Computed values

trigonal HfS2(0001)/monoclinic AlNbO4(20-1), fit 3 / r²SCAN+rVV10 / work of interfacial separation: 0.180 J/m² / shortest distance across the interface: 2.82 Å / dipole-induced potential shift at the interface: -0.227 eV
D8m W5Si3(100)/rhombohedral Fe2O3(10-11) / r²SCAN+rVV10 (remark: this method failed a lab check: work of separation) / work of interfacial separation: 2.63 J/m²
body-centered cubic W(110)/orthorhombic SrCO3(001) / r²SCAN+rVV10 (remark: this method failed a lab check: work of separation) / work of interfacial separation: 0.551 J/m²
P63/mmc K3P(0001) on Fm-3m KI(110) / r²SCAN+rVV10 / work of interfacial separation: 0.319 J/m² / shortest distance across the interface: 3.14 Å / dipole-induced potential shift at the interface: -0.101 eV
Fm-3m LaS(100) on F-43m CdS(100) / r²SCAN+rVV10 (remark: this method failed a lab check: work of separation) / work of interfacial separation: 1.51 J/m²
trigonal PtSe2(0001)/orthorhombic PtSi(011) / r²SCAN+rVV10 / work of interfacial separation: 0.792 J/m² / shortest distance across the interface: 2.39 Å / CPD: -0.107 eV
cubic BaMoO3(111)/trigonal Ho2O2Se(0001) / r²SCAN+rVV10 (remark: this method failed a lab check: work of separation) / work of interfacial separation: 1.32 J/m²
orthorhombic MgGeN2(100)/orthorhombic Cu2CdGeS4(110) / r²SCAN+rVV10 / work of interfacial separation: 0.882 J/m² / shortest distance across the interface: 1.68 Å / dipole-induced potential shift at the interface: 0.456 eV
Cmcm ScGe2(021) on I-42d AgGaS2(101) / r²SCAN+rVV10 (remark: this method failed a lab check: work of separation) / work of interfacial separation: 1.21 J/m²
Fm-3m YB12(100) on Pnma YScO3(100) / r²SCAN+rVV10 (remark: this method failed a lab check: work of separation) / work of interfacial separation: 2.03 J/m²
P-3m1 PtSe2(0001) on P63/mmc MnAs(10-10), fit 2 / r²SCAN+rVV10 / work of interfacial separation: 0.398 J/m² / shortest distance across the interface: 2.64 Å / CPD: 0.0331 eV
I41/amd HfSiO4(101) on P-4m2 InGaSb2(100) [zincblende (110)] / r²SCAN+rVV10 / work of interfacial separation: 0.547 J/m² / shortest distance across the interface: 2.32 Å / dipole-induced potential shift at the interface: -0.470 eV